With rev-vdW-DF2//r2SCAN+rVV10, we obtain for the reaction [C6H17N2Si]* + MoO2Cl2 → Cl* + [C6H17N2Si]MoO2Cl* at a full inhibitor layer of bis(dimethylamino)dimethylsilane (bound by SiMe2(NMe2)2 → SiC6H17N2* + ½ H2; 1.9 per nm²) on bare Ru(0001) (1.57 nm² cell) (remark: not checked against measurements; from a constrained structure, not a true saddle) a transition-state energy (relative to the separated reactants) of 0.24 eV. With optB88-vdW//r2SCAN+rVV10, we obtain for the reaction [C4H10O3P]* + Mo(cht)(CO)3 → [C4H10O3P]Mo(cht)(CO)2* + CO (Mo(cht)(CO)3 = tricarbonyl(cycloheptatriene)molybdenum) at a full inhibitor layer of butylphosphonic acid (bound by BuPO3H2 + OH* → PC4H10O3* + H2O; 5.4 per nm²), less one molecule per cell, on non-crystalline Al2O3 with 7.2 surface OH groups per square nanometer (surface cell area 1.11 nm²) (remark: not checked against measurements; an unconfirmed saddle; one patch of a glass that a learned potential made; the reference layer relaxed to a lower form; the slab has a lower form) a transition-state energy (relative to the separated reactants) of 1.28 eV and an activation barrier (from the adsorbed state) of 2.28 eV.